{"formula": "diamond cubic Si", "sg": "Fd-3m", "case": "Pt on Si's site next to interstitial C, net spin 0 μB at charge 0 and 1 μB at charge -1, in a metastable form at charge 0", "xc": "HISS", "remark": "the same atoms are lower as another defect; a lower electronic state was found; the carrier changes its orbital on the way; such barriers missed their lab check, and real ones can be far lower", "E_b (Marcus), electron capture, q = 0 [eV]": 0.14, "Marcus barrier for hole capture in charge state -1 [eV]": 0.00}
{"formula": "W(110)-(2×1)-O (θ = 1/2, 3-fold hollow sites)", "case": "surface W atom (bonded to 2 O and 10 W, and to C of the adsorbate; 1.1 Å below the adsorbate-free surface's top heavy atom) beside the adsorbed product of the step ZnEt2 → ZnEt* + Et*, surface coverage 0.88 nm⁻²", "xc": "r2SCAN on r2SCAN+rVV10 geometries", "remark": "the product may have lower forms", "ground-state QTAIM charge of W [e]": 0.76, "Q_Bader of W (final state, incl. core-hole charge) [e]": 0.20}
{"formula": "polar Pca2₁ HfO2 containing Al on 12.5% of cation sites together with compensating O-site vacancies on 3.12% of O sites", "case": "(001) film, equibiaxial strain 0%, one SQS realization (Hf28Al4O62), lowest unconstrained path found for polarization switching in 32 f.u.", "xc": "r2SCAN+rVV10", "remark": "not checked against measurements; a more distorted form of the stress-free polar phase is lower", "polarization reversal barrier [meV per formula unit]": 7.6}
{"formula": "adsorbed layer of N(CH3)2 on Al-terminated Ni2Al3(10-11)", "case": "surface cell area 1.21 nm²", "xc": "rev-vdW-DF2", "work function for an areal density of 0.8 adsorbates per nm² [eV]": 3.48, "mean Bader partial charge summed over each adsorbate, at 0.8 adsorbates per square nanometer [e]": -0.90, "work function for an areal density of 1.7 adsorbates per nm² [eV]": 3.15, "mean Bader partial charge summed over each adsorbate, at 1.7 adsorbates per square nanometer [e]": -0.92, "work function for an areal density of 2.5 adsorbates per nm² [eV]": 2.97, "mean Bader partial charge summed over each adsorbate, at 2.5 adsorbates per square nanometer [e]": -0.92}